compound  case  theory  remark  absolute value of the vacuum-level discontinuity across the film [eV]
a free-standing (010) film of 6 cation layers cut from monoclinic (P21/c) ZrO2  with 2 HF taken up on each face per 27 Å² cell  r2SCAN on r2SCAN+rVV10 geometries  not checked against measurements; sensitive to the arrangement of H  0.00
vacuum-separated HfO2 (101) slab containing 5 cation planes and constructed from the tetragonal structure (space group P42/nmc)  indexed on a 3.6 × 3.6 × 5.2 Å cell, with 5 H2O taken up on each face per 45 Å² cell  LDA on r2SCAN+rVV10 geometries  not checked against measurements; it may have no barrier to the lower form; some molecules are loosely bound and turn easily; sensitive to the arrangement of H; only metastable  0.00
a free-standing (101) film of 5 cation layers cut from tetragonal (P42/nmc) Hf0.5Zr0.5O2  indexed on a 3.6 × 3.6 × 5.2 Å cell, Hf and Zr in alternate planes, with 2 H2O taken up on each face per 45 Å² cell  PBEsol on r2SCAN+rVV10 geometries  not checked against measurements; it may have no barrier to the lower form; sensitive to the arrangement of H; only metastable  0.42
freestanding (001) film of orthorhombic TiO2 (brookite, space group Pbca) with a thickness of 6 cation layers  indexed on a 9.2 × 5.4 × 5.1 Å cell, with 3 H2O taken up on each face per 50 Å² cell  PBEsol on r2SCAN+rVV10 geometries  not checked against measurements; sensitive to the arrangement of H  0.00